Simulation summary

LaYV2O8 in I-4m2 by LC-ωPBE (remark: doubtful: it includes the strain energy of another functional's geometry) => ΔH_mix relative to YVO4 (I41/amd) and LaVO4 (I41/amd) 18.29 meV atom⁻¹